Computed values

Task: estimate the LAK + Landauer transport result for the asymmetric 35.4° grain boundary (1 -4 1)/(-11 -4 5) (Σ27) in fcc Rh (remark: the same calculation in r2SCAN missed its lab check).
Answer: specific resistance (resistance × area) 0.432 fΩ m², electron reflection coefficient R (mean), (1 -4 1) side incidence 50.9 %, electron reflection coefficient R (mean), (-11 -4 5) side incidence 50.5 % and Landauer conductance per unit area 1.173 ×10¹⁵ S/m²

Task: estimate the PBEsol + Landauer transport result for the (30-34)[1-210] symmetric tilt grain boundary in hcp Ru (remark: the same calculation in r2SCAN missed its lab check).
Answer: specific resistance (resistance × area) 0.440 fΩ m², mean probability of electron backscattering at the interface 42.4 % and Landauer conductance per unit area 0.9631 ×10¹⁵ S/m²

Task: estimate the PBEsol + Landauer transport result for the CsCl-type NiAl(110) / about 10 Å of melt-quenched Ta2N / CsCl-type NiAl(110) junction (the lowest in energy of 3 small samples, listed from the bottom up, close-packed rows parallel) (remark: the same calculation in r2SCAN missed its lab check on sharp joins of pure metals; a learned potential made the glass; the film is partly ordered).
Answer: specific resistance (resistance × area) 3.21 fΩ m², mean probability of electron backscattering at the interface 77.0 % and Landauer conductance per unit area 0.2402 ×10¹⁵ S/m²

Task: estimate the r2SCAN + Landauer transport result for the (133) twin boundary in C54 TiSi2 (with a the shortest axis and c the longest) (remark: this method missed its lab check on pure metals' clean boundaries).
Answer: specific resistance (resistance × area) 1.77 fΩ m², mean probability of electron backscattering at the interface 52.4 % and Landauer conductance per unit area 0.2963 ×10¹⁵ S/m²

Q: What does r2SCAN + Landauer transport give for the Σ9 (114)[1-10] symmetric tilt grain boundary in CsCl-type NiAl (remark: this method missed its lab check on pure metals' clean boundaries)?
A: The specific resistance (resistance × area) is 0.509 fΩ m², the mean probability of electron backscattering at the interface is 33.8 % and the Landauer conductance per unit area is 0.6637 ×10¹⁵ S/m².

Task: estimate the LAK + Landauer transport result for the interface between bcc Mo(110) and CsCl-structured RuSi(110) (bottom-up sequence, lattice matching 11:6 (surface cells), largest strain 1.8%, in-plane rotation of close-packed rows 9° per successive crystal) (remark: the same calculation in r2SCAN missed its lab check on sharp joins of pure metals; an idealized interface).
Answer: specific resistance (resistance × area) 4.10 fΩ m², mean electron reflectance for upward incidence from the lower Mo 85.3 %, mean backscattering probability for electrons from the upper RuSi 54.8 % and Landauer conductance per unit area 0.1707 ×10¹⁵ S/m²

Task: estimate the PBEsol + Landauer transport result for a junction of two fcc Cu(111) electrodes with 7.5 O atoms per nm² between them (aligned leads with parallel close-packed rows, layers given bottom to top) (remark: the same calculation in r2SCAN missed its lab check on sharp joins of pure metals; an idealized interface).
Answer: specific resistance (resistance × area) 1.19 fΩ m², mean probability of electron backscattering at the interface 57.0 % and Landauer conductance per unit area 0.4788 ×10¹⁵ S/m²

Task: estimate the r2SCAN + Landauer transport result for fcc-Ir(111)/hcp-Ru(0001)/fcc-Ir(111) with a 4-atomic-layer Ru film (bottom layer first, strain ≤ 0.4%, close-packed directions parallel, both leads aligned) (remark: this method missed its lab check on sharp joins of pure metals; an idealized interface).
Answer: specific resistance (resistance × area) 0.381 fΩ m², mean probability of electron backscattering at the interface 41.7 % and Landauer conductance per unit area 1.094 ×10¹⁵ S/m²

Task: estimate the LAK + Landauer transport result for the hcp Ru(0001) / Al-terminated θ-CuAl2(110) junction (bottom-up sequence, lattice matching 13:4 (surface cells), largest strain 0.8%, in-plane rotation of close-packed rows 14° per successive crystal) (remark: the same calculation in r2SCAN missed its lab check on sharp joins of pure metals; an idealized interface; may not be converged).
Answer: specific resistance (resistance × area) 1.40 fΩ m², mean electron reflectance for upward incidence from the lower Ru 73.9 %, mean backscattering probability for electrons from the upper CuAl2 50.1 % and Landauer conductance per unit area 0.4433 ×10¹⁵ S/m²

Q: What does LAK + Landauer transport give for the asymmetric 61.9° grain boundary (1 -5 5)/(-7 -1 1) (Σ17) in CsCl-type IrAl (remark: the same calculation in r2SCAN missed its lab check on pure metals' clean boundaries; may not be converged)?
A: The specific resistance (resistance × area) is 11.4 fΩ m², the electron reflection coefficient R (mean), (1 -5 5) side incidence is 76.0 %, the electron reflection coefficient R (mean), (-7 -1 1) side incidence is 76.9 % and the Landauer conductance per unit area is 0.06695 ×10¹⁵ S/m².

Q: What does r2SCAN + Landauer transport give for the Co-rich antiphase boundary on (1 1 1) with displacement vector 1/2[1 0 0] in fluorite CoSi2 (remark: this method missed its lab check on pure metals' clean boundaries)?
A: The specific resistance (resistance × area) is 1.48 fΩ m², the mean probability of electron backscattering at the interface is 55.1 % and the Landauer conductance per unit area is 0.3715 ×10¹⁵ S/m².

Task: estimate the LAK + Landauer transport result for the asymmetric tilt boundary between (-5 9 -4) and (-18 7 11) planes of two fcc Ir grains rotated by 56.4° about [111] (remark: the same calculation in r2SCAN missed its lab check; may depend on the cell's size; may not be converged).
Answer: specific resistance (resistance × area) 0.649 fΩ m², electron reflection coefficient R (mean), (-5 9 -4) side incidence 56.0 %, electron reflection coefficient R (mean), (-18 7 11) side incidence 56.2 % and Landauer conductance per unit area 0.8648 ×10¹⁵ S/m²